{"formula": "Ni3Ag2AuIn6", "sg": "R-3, rhombohedral", "xc": "BEEF-vdW", "cell volume per atom [A^3/atom]": 21.3}
{"formula": "K2RuBr6", "sg": "Fm-3m", "xc": "OFR2", "net magnetization [μB/atom]": 0.22}
{"formula": "MgZn4SeTe4", "sg": "Imm2, orthorhombic", "case": "+2.4% uniaxial strain along [001], other dimensions held", "xc": "HSE", "theoretical lowest direct band-gap energy E_dir [eV]": 2.115}
{"formula": "Sr2Mg2Zn2Si3Ge", "sg": "C2, monoclinic", "case": "on the lattice of Sr2Mg2Au2Si3Ge", "xc": "r²SCAN", "minimum optical phonon frequency ω_min at the Γ point (imaginary modes negative) [1/cm]": 92.30}
{"formula": "CoTeI", "sg": "Pmmn", "case": "at 3 GPa", "xc": "rVV10", "remark": "without LO-TO splitting", "highest-frequency Γ mode without LO–TO splitting [1/cm]": 241}
{"formula": "LaNaOTe", "sg": "P4/nmm, tetragonal", "xc": "BLYP", "theoretical bandgap [eV]": 2.32}
{"formula": "Ta4Nb4NiPd3", "sg": "I4mm, tetragonal", "case": "at 3 GPa", "xc": "PET-OMAD-S (machine-learned potential)", "remark": "without LO-TO splitting", "highest-frequency Γ mode without LO–TO splitting [1/cm]": 228}
{"formula": "ordered HgS0.25Te0.75", "sg": "Amm2, orthorhombic", "xc": "Stillinger-Weber (force field)", "remark": "without LO-TO splitting", "highest-frequency Γ mode without LO–TO splitting [1/cm]": 318}